ZnAlSiN3 (space group #122) | DD-RSH-CAM with spin-orbit coupling | calculated excess of the least direct gap over the band gap by DD-RSH-CAM: 0.20 eV
SrCo2F6 (space group #162) | HSE06 (on a learned potential's structures, which DFT didn't relax again where its forces were small, with any size correction from that potential's own relaxations, and in HSE06's lattice) | migration barrier for F by vacancies in all three directions, by HSE06: 0.87 eV